We ran r2SCAN on V12CrSn3 [Pmmm] and found that its volume is 14.7 Å³/atom.